DFT results

At the HSE level, trigonal AsIn$_4$P$_3$ [No. 156] (+2.4% strain applied along the [0001] axis) shows a calculated smallest direct gap of 0.832 eV, an E(ε) − E(0) of 5.414 meV atom⁻¹ and a uniaxial stress (+ tensile, − compressive) of 2.741 GPa.

According to HISS, orthorhombic CaMgO$_5$Zn$_3$ [No. 44] has a calculated smallest direct gap of 4.032 eV and a harmonic mean of the directional hole effective masses of 2.071 m_0.

According to r²SCAN, orthorhombic Pb$_3$S$_4$Sn [No. 38] has a calculated smallest direct gap of 1.282 eV.

At the TPSS level, orthorhombic CN [No. 58] ((010) plane strained biaxially by -4.5%, remaining dimensions unchanged) shows a calculated smallest direct gap of 5.600 eV.

At the HSE level, P2OSeS [P1] (at the lattice parameters of As2OSeS) (remark: doubtful: the cells may differ in a second way, such as a distortion that only some of them made, so their differences needn't come from the stated change) shows a calculated smallest direct gap of 2.497 eV.

According to HISS, 1T-CCl$_2$Sc$_2$ [No. 164] has a calculated smallest direct gap of 2.433 eV.

At the DFT-LDA level, triclinic Al$_2$SeTe$_3$Zn [No. 1] shows a calculated smallest direct gap of 1.477 eV.

At the M05 level, BeZnTe2 [P3m1] (-0.75% biaxial strain in the (0001) plane) shows a calculated smallest direct gap of 3.585 eV.